AlCl3* → AlCl2* + Cl* on Al-precovered Al/Co-terminated CoAl(110) (14.3 Al/nm²), 0.91 nm² cell / rev-vdW-DF2 (remark: this method missed its lab check on clean surfaces' barriers; the clean surface's value is doubtful) / change in transition-state energy from the clean surface, with both energies relative to the gas -0.59 eV
MgO (Fm-3m), Na on Mg's site next to interstitial H, charge -1, spin 1/2, about C3v symmetry, nucleus: Mg with 6 O at 2.05 to 2.11 Å, 3.55 Å from the atom with the most spin, mean of 3 alike / DD-PBE0 on HSE06 geometries (remark: this charge is never the stable one) / ²⁵Mg nuclear quadrupole coupling constant -2.66 MHz / spin-up minus spin-down electron count in the atom's Voronoi cell 0.002 electrons
a-Si2N2O terminated by NH2 (1.7 nm⁻²), OH (3.4 nm⁻²) and NH (3.4 nm⁻²), surface N atom (bonded to 3 H and Si; donating an H bond to Cl, donating an H bond to N; 0.5 Å below the adsorbate-free surface's top heavy atom) beside intact adsorbed BCl3, coverage 0.85 per nm² / r2SCAN+rVV10 (remark: one small patch, and a learned potential made the glass; the surface is metastable, as it has a lower form; a bond of the surface opens) / length of the shortest nitrogen–hydrogen bond 1.02 Å / longest N-H bond distance 1.05 Å / length of the N–Si bond 1.84 Å / donated H-bond length (H···Cl) 2.11 Å / donated H-bond length (H···N) 2.26 Å
amorphous oxide of Ga and Zn in the atomic ratio 1:5, O atom (bonded to 1 Ga and 3 Zn; 3.45 Å from the defect) at an O vacancy holding two H (charge 0; as two H on metals; the missing O was bonded to 4 Zn; nearest metals Zn at 2.0 Å, Zn at 2.1 Å, Zn at 2.4 Å, Zn at 2.8 Å and Zn at 2.9 Å) / r2SCAN (remark: such values missed their lab check; a learned potential made the glass; includes a lasting rearrangement of the glass) / nuclear quadrupole coupling constant C_Q of ¹⁷O -3.26 MHz / electric-field-gradient (EFG) asymmetry η 0.50
the aqueous cleavage of the Ge-Si bond of GeH3-SiH3 (a cluster model of SiGe) by HF with H3O⁺, 3 further explicit waters, etchant at 1 mol/L, its parts already together, direct path with no adduct / ωB97M-V/C-PCM//B3LYP-D4 (remark: this method missed its lab check; ωB97M-V's barriers for Ge and SiGe are far above those from measured etch rates) / effective activation Gibbs energy at 25 °C (maximum rise above the lowest preceding minimum, reactants included) 208.7 kJ mol⁻¹ / log10 of the reaction rate per bond in 1/s from the Eyring equation at 25 °C with the preassociated etchant complex at 1 M -23.8
underdense amorphous InGaZnO4 of density 5.53 g/cm³, O atom (bonded to 1 In, 1 Ga and 2 Zn; 3.89 Å from the defect) at interstitial H (charge +1; as a hydroxyl; nearest metals Ga at 2.3 Å, Zn at 2.3 Å, Zn at 2.7 Å, Ga at 2.8 Å and In at 3.0 Å) / r2SCAN (remark: such values missed their lab check; a learned potential made the glass) / nuclear quadrupole coupling constant C_Q of ¹⁷O 2.76 MHz / electric-field-gradient (EFG) asymmetry η 0.39
amorphous oxide of In and Ga in the atomic ratio 1:2, In atom (bonded to 5 O at 2.05 to 2.45 Å), defect-free, quenched sample 8 / HSE06 on r2SCAN geometries (remark: such values missed their lab check, which had only other elements; a learned potential made the glass) / ¹¹⁵In quadrupole coupling C_Q (eQV_zz/h) -357 MHz
amorphous oxide of In and Zn in the atomic ratio 1:5, O atom (bonded to 1 In and 3 Zn; 3.50 Å from the defect) at an O vacancy holding one H (charge +1; as H on metal; the missing O was bonded to 1 In and 3 Zn; nearest metals Zn at 2.1 Å, Zn at 2.2 Å, Zn at 2.4 Å, In at 2.4 Å and Zn at 3.1 Å) / LAK on r2SCAN geometries (remark: such values missed their lab check; a learned potential made the glass) / nuclear quadrupole coupling constant C_Q of ¹⁷O 2.07 MHz
monoclinic ZrO2 (P21/c), Mn on Zr's site, net spin 1 μB at charge +2 and 2 μB at charge +1 / HISS (remark: the spin is unsure; may be a broken-symmetry spin state; the host also self-traps holes; such values missed their lab check) / Franck-Condon photoionization energy for hole release from charge +2 2.24 eV
theta-aluminum oxide, oxygen divacancy (Va_O–Va_O), charge +1, spin 1/2, on the O site with 3 Al at a mean 1.83 Å and the O site with 3 Al at a mean 1.79 Å, about C1 symmetry, nucleus: Al with 2 O at 1.78 to 1.81 Å, with the most spin / DD-PBE0 on HSE06 geometries (remark: this charge is never the stable one; the sign means little, as η is near 1) / ²⁷Al nuclear quadrupole coupling constant (NQCC) 16.3 MHz
the reaction Si2H6* → 2 SiH3* on Si-terminated NbSi2(10-12) precovered with 6.5 Br per nm², 1.53 nm² cell / RPBE//rev-vdW-DF2 (remark: the surface itself rearranges; an adsorbed state may be short-lived; the layer rearranges into a higher form than its reference, and a lower one may exist; only an estimate, as no saddle converged; the reactant is unbound in this method, so this means little) / reaction barrier measured from the adsorbed reactant 2.45 eV
initially bare W(110), then modified (added Cl: 1.2 per nm²), recoil ejection of WCl from the surface, kick along the outward normal to the group WCl as a whole with ligands that it shared with its neighbours, which has 10 W-W and 2 Cl-W bonds to the surface and whose W lies 1.91 Å below the highest atom, 0.85 nm² cell at 0 K / r2SCAN / mean tungsten-tungsten bond length to the surface before the kick 2.90 Å / ⟨d(Cl-W)⟩ to the surface before the kick 2.54 Å / r(W–Cl) within the group, before the kick 2.60 Å / net Bader charge on the group before the kick -0.51 e / Bader charge on the kicked W atom before the kick 0.09 e / average Bader charge on the bonded W neighbours prior to recoil 0.03 e
the reaction HCOOH* → CHOH* + O* on Ru(0001) precovered with 2.0 CH2CHCHCH2 per nm², 1.02 nm² cell / harmonic transition-state theory on RPBE//rev-vdW-DF2 (remark: any barrier to entering the layer is left out) / log10(reaction probability per collision from the gas) at 300 °C, site blocking by the layer ignored -12.9
monoclinic hafnia, lanthanum–tin defect pair (La_Hf–Sn_Hf), charge 0, spin 1/2, about C1 symmetry, nucleus: O with 1 O at 2.14 Å and 3 Hf at 2.16 to 2.18 Å, with the most spin / HSE06 / isotropic ¹⁷O HFCC -65.0 MHz / ¹⁷O anisotropic hfi parameter (A∥ − a)/2 -94.3 MHz / CQ(¹⁷O) -9.02 MHz / EFG asymmetry (Vxx − Vyy)/Vzz 0.15 / spin-up minus spin-down electron count in the atom's Voronoi cell 0.581 electrons / PAW-sphere s spin population of the atom 0.012 electrons
the reactant complex of the gas-phase ligand exchange Ru(CH3)Cp(CO)2 + AlCl3 → RuCpCl(CO)2 + Al(CH3)Cl2, singlet / PW6B95-D3(BJ)//ωB97X-D3(BJ) (remark: not checked against measurements) / ΔH(298 K) relative to separated reactants -65.0 kJ mol⁻¹
α-Ga2O3 (R-3c) with a 4.17% F fraction on the O sublattice (2.6×10²¹ cm⁻³), periodic array of neutral dopants, at the undoped r2SCAN lattice, no spin-orbit coupling / LAK on r2SCAN geometries (remark: not checked against measurements) / n/ND 1